Compound  Space group  Method  Result  lab value
monoclinic CaMg3Pt intermetallic  P21/m  r²SCAN  energy of formation -0.49 eV/atom  -
monoclinic rubidium lithium vanadium chloride Rb2LiVCl6  C2/m  HSE06  calculated least direct gap 3.13 eV  -
triclinic NH4Sb(PO4)F·H2O  P-1  r²SCAN+rVV10 shifted to the HSE06 gap  refractive index at 589 nm (nearly perpendicular to the ab plane) 1.63; refractive index at 589 nm (at 39° from a) 1.73; refractive index at 589 nm (at 39° from b) 1.73  -
orthorhombic yttrium vanadium sulfide YVS3  Pnma  r²SCAN  energy above hull 31 meV/atom; cohesive energy 5.32 eV/atom; density 4.07 g/cm³  -
trigonal magnesium protactinium plutonium oxide MgPaPuO6  P-31c  r²SCAN  hole mass (in the ab plane) 5.0 m_e; hole mass (along c) 3.8 m_e  -
rhombohedral potassium plutonium iodide KPuI6  R-3  r²SCAN+rVV10  energy of formation -1.01 eV/atom  -
triclinic C11H14O3  P1  r²SCAN+rVV10  energy of formation -0.25 eV/atom  -
Y3Pt2Zn4  C2/m  r²SCAN  calculated band gap with spin-orbit coupling 0.00 eV  -
tetragonal rubidium ytterbium iodide Rb2YbI4  I4/mmm  r²SCAN shifted to the HSE06 gap with spin–orbit coupling  refractive index at long wavelengths 1.74; electronic permittivity 3.04; refractive index at 589 nm 1.81; birefringence at long wavelengths 0.035; birefringence at 589 nm 0.070; onset of direct absorption at 1 per μm 2.57 eV  -
monoclinic barium metasilicate (BaSiO3)  P21/c  r²SCAN  energy above hull 25 meV/atom; cohesive energy 6.26 eV/atom; density 4.59 g/cm³  BaSiO3 (P212121): density 4.4 g/cm³
tetragonal Ta2Nb3In intermetallic  P4/mmm  r²SCAN  calculated band gap 0.00 eV  -
monoclinic tantalum niobium carbide Ta2NbC2  C2/c  r²SCAN  plasma frequency 4.46 eV; rms Fermi velocity 5.40 ×10⁵ m/s; resistivity times mean free path 14.8 ×10⁻¹⁶ Ω m²; lowest plasma frequency 3.02 eV; highest plasma frequency 6.24 eV; resistivity times mean free path along best axis 8.41 ×10⁻¹⁶ Ω m²  -
triclinic Na7U5Si4O24  P-1  r²SCAN+U  net spin moment (with spin-orbit coupling) 0.94 μB per formula unit  -
monoclinic K2TeI4Cl2  C2/m  r²SCAN+rVV10  field gradient Vzz (K) -1.05 ×10²¹ V/m²; field gradient's asymmetry (K) 0.12; quadrupole coupling size (K) 1.53 MHz; highest NQR line (K) 0.766 MHz; field gradient Vzz (Te) 22.0 ×10²¹ V/m²; field gradient's asymmetry (Te) 0.01  -
Cu2AsO4  P-1  r²SCAN+U  electrons per atom (filled shells, Cu 3d) 9.5; band centre from the valence band top (filled shells, Cu 3d) -3.10 eV; electrons per atom (filled shells, As 4s) 0.5; band centre from the valence band top (filled shells, As 4s) -10.40 eV; electrons per atom (filled shells, As 4p) 1.2; band centre from the valence band top (filled shells, As 4p) -6.56 eV  -
orthorhombic calcium platinum oxide CaPtO3  Pnma  r²SCAN  calculated least direct gap 1.03 eV; calculated band gap with spin-orbit coupling 0.96 eV  -